DFT results

formula  space group  functional  result
SnSrSb2O8  C2/m  SevenNet-l3i5 (machine-learned potential)  minimum optical phonon frequency ω_min at the Γ point (imaginary modes negative) -34.55 1/cm
Ta5Sb  Cmmm  GGA-PBEsol  minimum optical phonon frequency ω_min at the Γ point (imaginary modes negative) 54.38 1/cm
Pt2BaSi  P6_3/mmc  GGA-PBEsol  minimum optical phonon frequency ω_min at the Γ point (imaginary modes negative) 29.48 1/cm
MoSiC2  P-4m2  r²SCAN  minimum optical phonon frequency ω_min at the Γ point (imaginary modes negative) 213.6 1/cm
Sn3GaPt2Ca2  Cm  PET-OMAD-S (machine-learned potential)  minimum optical phonon frequency ω_min at the Γ point (imaginary modes negative) 60.91 1/cm
Be3Zn3Se5Te  P3m1  SevenNet-0 (machine-learned potential)  minimum optical phonon frequency ω_min at the Γ point (imaginary modes negative) 29.64 1/cm
PtRuW2  Pmmm  GGA-PBEsol  minimum optical phonon frequency ω_min at the Γ point (imaginary modes negative) 103.0 1/cm
Ga4Rh2Sc  R-3m  GGA-PBEsol  minimum optical phonon frequency ω_min at the Γ point (imaginary modes negative) 84.22 1/cm
CdSiBr6  R-3  PET-MAD-S 1.6 (machine-learned potential)  minimum optical phonon frequency ω_min at the Γ point (imaginary modes negative) 47.35 1/cm
HgTiS2  R-3m  PET-OMAD-S (machine-learned potential)  minimum optical phonon frequency ω_min at the Γ point (imaginary modes negative) 16.86 1/cm
Sn2Al2BaO8  P-3  GGA-PBEsol  minimum optical phonon frequency ω_min at the Γ point (imaginary modes negative) 29.09 1/cm; direction-averaged optical dielectric constant 3.011; static refractive index n(0) averaged over directions 1.735; birefringence (n_e − n_o) 0.007
Al7Ni2Mn2  C2/m  PET-OMat-S (machine-learned potential)  minimum optical phonon frequency ω_min at the Γ point (imaginary modes negative) 118.1 1/cm
CSe2  P42/mnm  r²SCAN+D3(BJ)  minimum optical phonon frequency ω_min at the Γ point (imaginary modes negative) 30.05 1/cm
C20H18  C2  PET-MAD-S 1.6+D3(BJ) (machine-learned potential)  minimum optical phonon frequency ω_min at the Γ point (imaginary modes negative) 49.21 1/cm
Ni3In2  Fddd  SevenNet-l3i5 (machine-learned potential)  minimum optical phonon frequency ω_min at the Γ point (imaginary modes negative) -55.19 1/cm
Sn2Sc2O7  C2/m  rigid-ion Morse (force field)  minimum optical phonon frequency ω_min at the Γ point (imaginary modes negative) 35.31 1/cm
Bi2ZnMgBa  Cmc2_1  MACE-MPA-0 (machine-learned potential)  minimum optical phonon frequency ω_min at the Γ point (imaginary modes negative) 31.36 1/cm
ScLiSeTe  R3m  GGA-PBEsol  minimum optical phonon frequency ω_min at the Γ point (imaginary modes negative) 42.91 1/cm
PbMgKCs  Ama2  PET-OMAD-S (machine-learned potential)  minimum optical phonon frequency ω_min at the Γ point (imaginary modes negative) 33.06 1/cm
Zr3Ba4O10  I4/mmm  SevenNet-l3i5+D3(BJ) (machine-learned potential)  minimum optical phonon frequency ω_min at the Γ point (imaginary modes negative) 53.26 1/cm
TiMgBr6  R-3  r²SCAN  minimum optical phonon frequency ω_min at the Γ point (imaginary modes negative) 65.16 1/cm
TiV4SSe9  P3m1  rVV10  minimum optical phonon frequency ω_min at the Γ point (imaginary modes negative) 16.48 1/cm
Nb4Ta2As3Sb3  Cm  PET-OMAD-S (machine-learned potential)  minimum optical phonon frequency ω_min at the Γ point (imaginary modes negative) 79.81 1/cm
Co2RhAl  P4/mmm  GGA-PBEsol  minimum optical phonon frequency ω_min at the Γ point (imaginary modes negative) 127.4 1/cm
NiRbO6I  P312  LDA+U  minimum optical phonon frequency ω_min at the Γ point (imaginary modes negative) 81.88 1/cm
RuV2  I4/mmm  GGA-PBEsol  minimum optical phonon frequency ω_min at the Γ point (imaginary modes negative) 197.9 1/cm
Mg2Mn2S3Te  R3m  GGA-PBEsol  minimum optical phonon frequency ω_min at the Γ point (imaginary modes negative) 30.79 1/cm
ZrBaP2  R-3m  rev-vdW-DF2  minimum optical phonon frequency ω_min at the Γ point (imaginary modes negative) 100.1 1/cm
TlAgSiSe4  I-4  PET-OMAD-S (machine-learned potential)  minimum optical phonon frequency ω_min at the Γ point (imaginary modes negative) 46.46 1/cm
AgGa5SeS7  R3m  PET-OMat-S (machine-learned potential)  minimum optical phonon frequency ω_min at the Γ point (imaginary modes negative) 38.57 1/cm
HgPb2Sn2S5  Cm  PET-OMat-S (machine-learned potential)  minimum optical phonon frequency ω_min at the Γ point (imaginary modes negative) -84.75 1/cm
Pd4Co4Mn  I4/mmm  MACE-MPA-0 (machine-learned potential)  minimum optical phonon frequency ω_min at the Γ point (imaginary modes negative) 75.03 1/cm